[rev-vdW-DF2] CH3CH adsorbate on Mo(110): shortest C–Mo bond length between adsorbate and surface = 2.15 Å, shortest H–Mo bond length between adsorbate and surface = 2.01 Å, r_max(C–H), adsorbate-internal bonds = 1.18 Å, d_C–C of the adsorbed species = 1.51 Å